PBE predicts that V2CO in P-6m2 has an electronic density of states near the Fermi level (within about 0.2 eV) of 0.412 states/eV per atom and a mean Fermi velocity ⟨v_F⟩ of 2.539 10⁵ m/s. LAK gives Ge₅Pb₃ in Cm, #8 an electronic density of states near the Fermi level (within about 0.2 eV) of 0.399 states/eV per atom.